First-principles data

compound	system	functional	remark	Rh 3d5/2 core-level binding energy relative to E<sub>F</sub> (calibrated against one experimental peak) [eV]	XPS chemical shift of Rh 3d5/2 from the substrate component [eV]
bare Rh(111) surface	surface Rh atom (bonded to 9 Rh, and to C of the adsorbate; level with the adsorbate-free surface's top heavy atom; one of 3 alike) beside reacted AlMe2(OiPr) (split into C4H10AlO (on Rh) and CH3 (on Rh)), surface coverage 1.01 nm⁻²	PBEsol ΔSCF on r²SCAN+rVV10 geometries	its lab check passed, but had no case like this; other products may be lower	306.97	-0.25